A Mg atom occupying a Ga lattice site in GaAl3P4 [P-43m] (ordered alloy, under the most favorable growth conditions for the defect, Δμ_Mg = -1.25 eV and Δμ_Ga = -0.86 eV relative to the elemental phases) was studied in r2SCAN with HSE06 band edges + a hydrogenic model with r2SCAN's band mass (remark: not checked against measurements), where its formation energy with Fermi level at valence band top (charge 0) equals 1.67 eV.
A B atom occupying a Se lattice site in MgZn3Se4 [P-43m] (ordered alloy, under the most favorable growth conditions for the defect, Δμ_B = -0.01 eV and Δμ_Se = -1.7 eV relative to the elemental phases) was studied in r2SCAN with HSE06 band edges (remark: an unsure finite-size correction; not checked against measurements), where its formation energy with Fermi level at valence band top (charge +5) equals 1.74 eV and its formation energy with Fermi level at valence band top (charge -3) equals 11.27 eV.
Within r2SCAN+rVV10 with HSE06 band edges, a Mg interstitial defect in GaAlSb2 [P-4m2] (ordered phase of the alloy, optimal growth conditions for incorporation, Mg chemical potential -0.54 eV relative to its elemental reference) (remark: a lower state may be missing; the guest may have taken a host atom's site; not checked against measurements) is found to have a formation energy with Fermi level at valence band top (charge 0) of 1.52 eV and a formation energy with Fermi level in mid gap of 1.52 eV.
Within r2SCAN with HSE06 band edges, Be on In's site in InAl3As4 [P-43m] (an ordered alloy, in the growth that favours it most, with chemical potentials relative to the elements of -0.1 eV for Be and -0.47 eV for In) (remark: not checked against measurements) is found to have a formation energy with Fermi level at valence band top (charge +1) of 1.72 eV, a formation energy with Fermi level at valence band top (charge -1) of 1.02 eV and a formation energy with Fermi level in mid gap of -0.06 eV.
Within r2SCAN with HSE06 band edges, an Ir atom occupying a Ti lattice site in Pb2ZrTiO6 [R3m] (optimal growth conditions for doping, Ir at 0 eV and Ti at -7.22 eV on a chemical-potential scale where the pure elements are 0) (remark: not checked against measurements) is found to have a formation energy with Fermi level at valence band top (charge +3) of -2.02 eV, a formation energy with Fermi level at valence band top (charge +2) of -1.74 eV, a formation energy with Fermi level at valence band top (charge +1) of -0.59 eV, a formation energy with Fermi level at valence band top (charge 0) of 0.89 eV, a formation energy with Fermi level at valence band top (charge -1) of 2.70 eV and a formation energy with Fermi level at valence band top (charge -3) of 9.84 eV.
Within r2SCAN+rVV10 with HSE06 band edges, an As atom occupying a Te lattice site in zinc-blende CdTe (optimal growth conditions for doping, As at -0.1 eV and Te at -0.84 eV on a chemical-potential scale where the pure elements are 0) (remark: not checked against measurements) is found to have a formation energy with Fermi level at valence band top (charge +1) of 1.27 eV, a formation energy with Fermi level at valence band top (charge -1) of 1.30 eV and a formation energy with Fermi level in mid gap of 0.52 eV.
Within r2SCAN with HSE06 band edges, a Ti interstitial defect in Zn4SeS3 [P-43m] (ordered phase of the alloy, optimal growth conditions for incorporation, Ti chemical potential -1.35 eV relative to its elemental reference) (remark: a lower state may be missing; an unsure finite-size correction; not checked against measurements) is found to have a formation energy with Fermi level at valence band top (charge +4) of -1.14 eV and a formation energy with Fermi level at valence band top (charge +3) of -0.84 eV.
Within r2SCAN with HSE06 band edges, interstitial W in Si2CN4 [Aea2] (with chemical potentials relative to the elements of -1.76 eV for W) (remark: a lower state may be missing; the host itself is unstable; the chemical potentials are unsure; not checked against measurements) is found to have a formation energy with Fermi level at valence band top (charge +1) of 3.00 eV, a formation energy with Fermi level at valence band top (charge 0) of 4.93 eV, a formation energy with Fermi level at valence band top (charge -1) of 8.99 eV, a formation energy with Fermi level at valence band top (charge -2) of 14.06 eV and a formation energy with Fermi level in mid gap of 4.93 eV.
Within r2SCAN with HSE06 band edges, an Ag atom occupying an Y lattice site in trigonal YOF (optimal growth conditions for doping, Ag at 0 eV and Y at -8.27 eV on a chemical-potential scale where the pure elements are 0) (remark: not checked against measurements) is found to have a formation energy with Fermi level at valence band top (charge +2) of 1.13 eV, a formation energy with Fermi level at valence band top (charge +1) of 2.33 eV, a formation energy with Fermi level at valence band top (charge 0) of 3.35 eV, a formation energy with Fermi level at valence band top (charge -1) of 5.07 eV, a formation energy with Fermi level at valence band top (charge -2) of 7.79 eV and a formation energy with Fermi level in mid gap of 1.16 eV.
Within r2SCAN with HSE06 band edges, interstitial Mo in MgZnO2 [Pmc21] (an ordered alloy, in the growth that favours it most, with chemical potentials relative to the elements of -0.15 eV for Mo) (remark: a lower state may be missing; the host itself is unstable; the chemical potentials are unsure; the defect may not keep this charge in a larger cell; an unsure finite-size correction; not checked against measurements) is found to have a formation energy with Fermi level at valence band top (charge +6) of -3.76 eV.
A Pb atom occupying a Mo lattice site in 2H-MoSe2 [P6_3/mmc] (optimal growth conditions for doping, Pb at -1.33 eV and Mo at -2.27 eV on a chemical-potential scale where the pure elements are 0) was studied in r2SCAN+rVV10 with HSE06 band edges (remark: the defect may not keep this charge in a larger cell; not checked against measurements), where its formation energy with Fermi level at valence band top (charge +2) equals 4.71 eV, its formation energy with Fermi level at valence band top (charge -3) equals 7.66 eV and its formation energy with Fermi level at valence band top (charge -4) equals 9.42 eV.
Within r2SCAN with HSE06 band edges, a Si interstitial defect in rhombohedral LaAlO3 (best-case growth conditions for incorporation, μ_Si = 0 eV with the elemental standard state as zero) (remark: a lower state may be missing; not checked against measurements) is found to have a formation energy with Fermi level at valence band top (charge +3) of -2.49 eV, a formation energy with Fermi level at valence band top (charge +2) of 0.86 eV, a formation energy with Fermi level at valence band top (charge +1) of 4.99 eV and a formation energy with Fermi level at valence band top (charge 0) of 9.48 eV.